PtNa2S2 in Cmc2_1, no. 36 by r2SCAN, of the electrons alone, at long wavelengths => refr. index 2.387
Be3Li4Na3Cl13 in P6_3, no. 173 by DFT-PBEsol => lowest principal piezoelectric d coefficient (E ∥ polar axis) -3.8 pC/N, maximum thickness-shear electromechanical coupling coefficient k² 3.0 %, maximum effective transverse piezoelectric coefficient e31,f 0.18 C m⁻², max. harvester FoM e31,f²/ε 0.7 GPa